DFT results

When interstitial Fe in 3C-SiC (F-43m) (neutral, 2 unpaired electrons) is calculated with PBEsol (remark: from a small supercell, whose images affect the defect strongly), the shortest Fe–C interatomic distance is 1.84 angstrom, the 2nd to 4th shortest Fe–C interatomic distance is 2.03 angstrom, the distance between Fe and its 3 nearest Si neighbours is 2.23 angstrom and the interatomic distance r between Fe and its 4th–6th closest Si atoms is 2.33 angstrom.